Crystal; Case; Functional; Remark; Result
N on O's site with added H near the interface of amorphous Al2O3 on amorphous InGaZnO4; 2.5 Å into the amorphous InGaZnO4 from interface 1; DFT-HSE06; "one site in one model; a metastable level; the glass itself may hold the carrier; the passivant doesn't stay bonded at the defect; includes a wider rearrangement of the stack; its depth differs with its charge; this method missed its lab check"; transition level above valence band of amorphous InGaZnO4 (+4/+3) 2.16 eV
a Ga vacancy with added H near the interface of amorphous SiO2 on amorphous InGaZnO4 (model 2); 2.4 Å into the amorphous InGaZnO4 from interface 1; DFT-HSE06; "one site in one model; a metastable level; the glass itself may hold the carrier; the defect moves or rebonds away from this site; includes a wider rearrangement of the stack; this method missed its lab check"; transition level above valence band of amorphous InGaZnO4 (+2/+1) 1.78 eV